Calculated properties

Task: estimate the PBEsol result for Cd2HgZnTe4 [Pm, no. 6].
Answer: average electron effective mass 0.03 m₀

Task: estimate the r2SCAN result for ScBi3Sb2Se9 [P3m1, no. 156].
Answer: average electron effective mass 0.24 m₀

Task: estimate the PBEsol result for Ba2TlNbO6 [I4/m].
Answer: average electron effective mass 0.33 m₀

Q: What does r2SCAN give for Al8PAs3Sb4 [C2, no. 5] (+1.5% uniaxial strain along [010], other dimensions held)?
A: The average electron effective mass is 0.34 m₀.

Q: What does MS2 give for La2YAlO6 [R-3, no. 148]?
A: The average electron effective mass is 2.18 m₀.

Task: estimate the PBEsol result for SiSn [P3m1, no. 156].
Answer: average electron effective mass 0.13 m₀

Task: estimate the LDA result for SnGe3Se3Te [Pm] (+2.4% biaxial strain in the (001) plane).
Answer: average electron effective mass 0.25 m₀

Q: What does PBEsol give for Cu2B2SSe3 [P1, no. 1] (remark: doubtful: it relaxed to a cell whose proportions differ from the given one's by over 8%)?
A: The average electron effective mass is 0.43 m₀.

Q: What does TASK give for Ga2Se2S [Cm, no. 8] (on the lattice of Sb2Se2S) (remark: doubtful: a control may not isolate what it is meant to, or may not be quite as described)?
A: The average electron effective mass is 0.17 m₀.

Q: What does HSE06+D3 give for CTe2 [Pbcn, no. 60] (-2.4% biaxial strain in the (001) plane) (remark: doubtful)?
A: The average electron effective mass is 0.68 m₀.

Task: estimate the PBEsol result for CuAgAl2S3Te [Cm, no. 8].
Answer: average electron effective mass 0.20 m₀

Task: estimate the r2SCAN result for Sr2GeO2S2 [C2/m] (remark: doubtful).
Answer: average electron effective mass 0.70 m₀

Task: estimate the HSE06 result for LiBSe2 [I-42d, no. 122].
Answer: average electron effective mass 0.39 m₀

Task: estimate the r2SCAN result for ilmenite-type CaSnO3 (-4.5% biaxial strain in the (0001) plane, other dimensions held).
Answer: average electron effective mass 0.41 m₀

Q: What does PBEsol give for BeTiIrAl [F-43m, no. 216]?
A: The average electron effective mass is 1.16 m₀.

Task: estimate the HSE06+D3 result for C3H5NS2 [P-1, no. 2] (at 3 GPa).
Answer: average electron effective mass 2.29 m₀

Q: What does vdW-DF-cx give for AgBC4N4 [P-43m, no. 215]?
A: The average electron effective mass is 2.77 m₀.

Q: What does optB88-vdW give for SnBrI [Pnma, no. 62] (on the lattice of SnClI) (remark: doubtful)?
A: The average electron effective mass is 0.31 m₀.

Task: estimate the PBEsol result for zincblende CdS [F-43m, no. 216] (+3% uniaxial strain along [110]).
Answer: average electron effective mass 0.11 m₀
As measured, unstrained CdS (phase not stated) has an electron mass of 0.2 m_e (isotropic).

Task: estimate the HSE06 result for CdSc2SnO6 [R3].
Answer: average electron effective mass 0.40 m₀

Q: What does HSE06 give for NiIn2SnO6 [R3]?
A: The average electron effective mass is 0.24 m₀.

Task: estimate the HLE16 result for K2Au2ZrTe4 [C2].
Answer: average electron effective mass 4.33 m₀

Task: estimate the LDA result for GeHfO3 [Pm-3m, no. 221].
Answer: average electron effective mass 0.28 m₀

Task: estimate the r2SCAN result for LaLiCdAs2 [P3m1] (-1.5% biaxial strain in the (0001) plane).
Answer: average electron effective mass 0.47 m₀

Q: What does r2SCAN+rVV10 give for Sn4TeS7 [P3m1, no. 156] (+1.5% biaxial strain in the (0001) plane)?
A: The average electron effective mass is 0.45 m₀.

Task: estimate the SCAN+rVV10 result for Pb4CdS3Se2 [R3m] (remark: doubtful).
Answer: average electron effective mass 0.17 m₀

Task: estimate the PBEsol result for Sr2TeSeV4O16 [C2/m, no. 12] (+1.5% uniaxial strain along [100]).
Answer: average electron effective mass 1.14 m₀

Task: estimate the r2SCAN result for Cu2ZnSiSe2Te2 [C2].
Answer: average electron effective mass 0.11 m₀

Task: estimate the PBEsol result for Sc2Ga2SnO8 [C2/m, no. 12].
Answer: average electron effective mass 0.39 m₀

Task: estimate the TASK result for Zn2Cd6S7Se [P3m1, no. 156].
Answer: average electron effective mass 0.21 m₀

Task: estimate the rSCAN result for elpasolite Cs2NaYbCl6 (+2.4% biaxial strain in the (001) plane, other dimensions held).
Answer: average electron effective mass 0.40 m₀

Task: estimate the r2SCAN result for BiGaO2S [P4mm, no. 99].
Answer: average electron effective mass 0.31 m₀